DFT results

## NbSnSeS3 (space group Pm), sheet, 1 layer
LDA results
electronic DOS g(E_F): 0.431 states/eV per atom

## MoHfCN (space group P3, #143), W replacing Mo (W(Mo)) (6-fold site), 1 in 9
PET-MAD-S 1.6 (machine-learned potential) results
substitution energy E_sub: 0.08 eV